When Tl<sub>3</sub>Nd<sub>2</sub>PmSe<sub>6</sub> (space group C2/m) is calculated with r2SCAN+rVV10, the hole effective mass m<sub>h</sub>* normal to the (001) plane is 0.19 m_e, the hole eff. mass (b direction) is 0.38 m_e and the hole effective mass along a is 0.38 m_e. When Mg(O<sub>2</sub>)F<sub>2</sub> (space group C2/m) is calculated with r2SCAN+rVV10, the hole effective mass along a is 3.4 m_e and the hole eff. mass (b direction) is 10 m_e. When KAgPtF<sub>6</sub> (space group P-31c) is calculated with DFT-r2SCAN, the in-plane (ab) hole effective mass is 5.0 m_e and the m*<sub>h</sub>,∥c is 5.6 m_e. We ran r2SCAN+rVV10 on CsAuI<sub>2</sub> (space group C2/m) and found that its hole effective mass along a direction 7° from [101] is 1.1 m_e, its hole eff. mass (b direction) is 1.9 m_e and its hole effective mass along [10−1] is 2.2 m_e.